Simulation summary

Task: estimate the an optimally tuned hybrid with spin-orbit coupling result for K3BrCl2 (space group P-3m1, trigonal).
Answer: theoretical E_gap 8.11 eV

Q: What does an optimally tuned hybrid with spin-orbit coupling give for PbW2O8 (space group P2/c, monoclinic)?
A: The theoretical E_gap is 3.38 eV.